bare Cu(100) surface, ordered monolayer of the thiol C2H6S (R-SH → RS* + ½ H2, R = ethyl), grafting density 4.51 molecules/nm², 2 per simulation cell by BEEF-vdW on rev-vdW-DF2 geometries (remark: not checked against measurements) -> WF of the uncoated surface 4.73 eV
bare Ag(111) surface, ordered monolayer of the thiol C11H24S (R-SH → RS* + ½ H2, R = undecyl), grafting density 3.97 molecules/nm², 2 per simulation cell by BEEF-vdW on rev-vdW-DF2 geometries (remark: not checked against measurements) -> WF of the uncoated surface 4.67 eV
bare Au(111) surface, ordered monolayer of the thiol C7H8S (R-SH → RS* + ½ H2, R = benzyl), grafting density 4.58 molecules/nm², 2 per simulation cell by r²SCAN+rVV10 on rev-vdW-DF2 geometries (remark: not checked against measurements; without the herringbone reconstruction) -> WF of the uncoated surface 5.29 eV
bare Co(0001), ordered monolayer of the phosphonic acid C11H25O3P (R-PO(OH)2 → RPO3H* + ½ H2, R = undecyl), 3.81 molecules per nm², 1 per cell by optB88-vdW on rev-vdW-DF2 geometries (remark: not checked against measurements; noisy by about 0.05 eV) -> WF of the uncoated surface 5.23 eV
bare Mo(110) surface, ordered monolayer of the phosphonic acid C8H19O3P (R-PO(OH)2 → RPO3* + H2, R = octyl), grafting density 3.58 molecules/nm², 1 per simulation cell by optB88-vdW on rev-vdW-DF2 geometries (remark: not checked against measurements; noisy by about 0.05 eV) -> WF of the uncoated surface 4.85 eV
bare W(110) surface, ordered monolayer of the amine C18H39N (R-NH2 → RNH2*, R = octadecyl), grafting density 4.72 molecules/nm², 1 per simulation cell by optB88-vdW on rev-vdW-DF2 geometries (remark: not checked against measurements; noisy by about 0.05 eV) -> WF of the uncoated surface 5.07 eV
bare Ru(0001) surface, ordered monolayer of the phosphonic acid C4H11O3P (R-PO(OH)2 → RPO3* + H2, R = butyl), grafting density 3.17 molecules/nm², 1 per simulation cell by optB88-vdW on rev-vdW-DF2 geometries (remark: not checked against measurements; noisy by about 0.05 eV) -> WF of the uncoated surface 5.32 eV
bare Ta(110), ordered monolayer of the carboxylic acid C9H18O2 (R-COOH → RCOO* + ½ H2, R = octyl), 5.21 molecules per nm², 2 per cell by optB88-vdW on rev-vdW-DF2 geometries (remark: not checked against measurements; noisy by about 0.05 eV) -> WF of the uncoated surface 4.99 eV
bare Ir(111) surface, ordered monolayer of the thiol C12H26S (R-SH → RS* + ½ H2, R = dodecyl), grafting density 3.93 molecules/nm², 1 per simulation cell by rev-vdW-DF2 (remark: not checked against measurements) -> WF of the uncoated surface 5.78 eV
bare Ni(111) surface, ordered monolayer of the thiol C2H6S (R-SH → RS* + ½ H2, R = ethyl), grafting density 4.81 molecules/nm², 1 per simulation cell by optB88-vdW on rev-vdW-DF2 geometries (remark: not checked against measurements; noisy by about 0.05 eV) -> WF of the uncoated surface 5.38 eV